Computed values

crystal	space group	case	theory	remark	result
the gas-phase abstraction RhH(PF3)4 + NH2 → Rh(PF3)4 + NH3	-	-	ωB97M-V//ωB97X-D3(BJ)	this method missed its lab check on transition metals' reaction enthalpies	ΔH_rxn at 298 K -128.6 kJ mol⁻¹; Gibbs free energy of reaction at 100 °C and 1 bar -134.7 kJ mol⁻¹; Gibbs free energy of reaction at 200 °C and 1 bar -136.1 kJ mol⁻¹; Gibbs free energy of reaction at 300 °C and 1 bar -137.3 kJ mol⁻¹; Gibbs free energy of reaction at 400 °C and 1 bar -138.4 kJ mol⁻¹
single Ti adatom at a square-microfacet (A-type) step on the Ir(111) surface	-	-	transition-state theory on RPBE with r2SCAN+rVV10's prefactor	the same calculation in r2SCAN+rVV10 missed its lab check on barriers	adatom jump rate per path on the terrace at 25 °C 870000 s⁻¹; adatom jump rate per path on the terrace at 100 °C 1.9e+07 s⁻¹; adatom jump rate per path on the terrace at 250 °C 6.2e+08 s⁻¹; adatom jump rate per path on the terrace at 400 °C 4.3e+09 s⁻¹
GaN(0001) with 0.75 ML OH and 0.25 ML H2O together capping every top Ga atom	-	surface O atom (bonded to 2 H and Ga; donating 2 H bonds to O; 0.1 Å below the adsorbate-free surface's top heavy atom) beside the adsorbed product of the step O-H* + Si2Cl6 → O-Si(SiCl3)Cl2* + HCl (SiCl3 = trichlorosilyl), coverage 0.95 per nm²	r2SCAN+rVV10	the slab has an unscreened polarization field; the surface is metastable, as it has a lower form; the product may have lower forms	bond distance R(O–H) 1.01 Å; bond distance R(O–Ga) 1.93 Å; shortest H···acceptor distance for H-bonds donated to O 1.68 Å
hydroxylated m-HfO2(-111) slab with 2.3 singly coordinated and 2.3 bridge-bonded OH groups per nm² of surface	-	C atom (bonded to 3 H and Si; one of 3 alike) of intact adsorbed SiMe3(OH), coverage 0.76 per nm²	r2SCAN ΔSCF on r2SCAN+rVV10 geometries	not checked against measurements	core-level C 1s binding-energy shift (relative to C bonded to 3 H and Si in gaseous SiMe3(OH)) -0.48 eV; initial-state part of the C 1s shift (relative to C bonded to 3 H and Si in gaseous SiMe3(OH)) 0.59 eV; final-state (screening) part of the C 1s shift (relative to C bonded to 3 H and Si in gaseous SiMe3(OH)) -1.07 eV
interstitial In near the interface of amorphous HfO2 on amorphous In3GaZn2O8	-	1.0 Å into the amorphous HfO2 from interface 1, bonded to 4 O at charge +3, bonded to 1 In + 3 O at charge +1, Fermi level at the VBM of amorphous In3GaZn2O8, against tetragonal In	HISS	one site in one model; includes a wider rearrangement of the stack; a hybrid's energy for a metal is a doubtful reference; not checked against measurements	formation energy of the defect with charge q = +1 -2.71 eV
tetragonal ruthenium dioxide	P4_2/mnm, tetragonal	S_i diffusion, in the slowest direction, nearly isotropic	r2SCAN+rVV10 + harmonic transition-state theory on rescaled r2SCAN geometries and vibrations	not checked against measurements; run without spin, though r2SCAN would give the crystal moments; a lower path may have been missed; most of the impurity would be trapped at vacancies, so a measured diffusivity would be lower	log₁₀ D (D in m²/s) at 100 °C -28.3; log₁₀ D (D in m²/s) at 400 °C -18.4; log₁₀ D (D in m²/s) at 800 °C -13.8; diffusion E_a (local Arrhenius slope, 400 °C) 1.64 eV; log10 of the diffusion pre-exponential factor D_0 (m²/s) at 400 °C -6.1
surface-hydroxylated m-ZrO2(001) having 7.5 bridging hydroxyls (OH) per nm² and then taking up 5.6 HCl/nm²	-	1.07 nm² cell	r2SCAN+rVV10	a rebuilt layer, which a real surface needn't reach	mean Bader charge per added chlorine atom bonded to 1 Zr -0.71 e; average Cl–Zr bond length of added Cl bonded to 1 Zr 2.637 Å
amorphous In-Ga-Zn oxide (In:Ga:Zn = 1:1:2)	-	O atom (bonded to 1 Ga and 2 Zn; 2.88 Å from the defect) at an O vacancy holding two H (charge +2; as one H on metal and a hydroxyl; the missing O was bonded to 2 In and 2 Zn; nearest metals Zn at 1.9 Å, In at 2.2 Å, In at 2.5 Å, Zn at 2.6 Å and Ga at 3.3 Å)	LAK on r2SCAN geometries	such values missed their lab check; a learned potential made the glass	oxygen-17 quadrupolar coupling C_Q 3.91 MHz
clean GaP(110)	-	etch step (*Br)(*P)GaBr2 → the surface without it + GaBr3(g) (GaBr3 leaving; once the site has reacted with 3 Br2), 1.25 nm² cell	r2SCAN+rVV10	not checked against measurements	reaction energy with the separated products as the final state 1.14 eV
single Zr adatom at a square-microfacet (A-type) step on the Re(0001) surface	-	-	transition-state theory on r2SCAN+rVV10	this method missed its lab check on barriers	adatom jump rate per path on the terrace at 25 °C 1.2e+10 s⁻¹; adatom jump rate per path on the terrace at 100 °C 3.3e+10 s⁻¹
cubic SiC (3C, F-43m) with 3.12% of the carbon atoms replaced by cadmium (1.5×10²¹ cm⁻³)	-	periodic array of neutral dopants, at the undoped r2SCAN lattice, no spin-orbit coupling	r2SCAN	not checked against measurements; its carriers are neither clearly free nor bound	cadmium character of the conduction band edge 5.3 %; spin splitting at the bottom of the conduction band (E_minority − E_majority) 0.062 eV
Ge(100)-(2×1), with one H on each dimer atom	-	etch step (*Ge)Ge(OH)3 + H2O(g) → *GeH + Ge(OH)4(g) (H2O breaking the last Ge-Ge back bond; once the site has reacted with 2 H2O), 1.28 nm² cell	r2SCAN+rVV10	may include the relief of strain in an etched pit	ZPE contribution to the overall reaction energy (reactants and products both separated) -0.02 eV